| Compound | Method | B-L bond length in the reactant (L = leaving ligand, bound through I) [Å] | Cumulative Wiberg-Mayer bond order of the leaving ligand to the remaining fragment | Relaxed force constant of the bond that breaks [N/m] | Total Bader charge of the departing ligand in the reactant complex [e] | Vertical electronic dissociation energy (unrelaxed fragments) [kJ/mol] |
|---|---|---|---|---|---|---|
| gas-phase reaction BI → B + I | PBE0-D3(BJ) | 2.133 | 1.68 | 201 | -0.30 | 365 |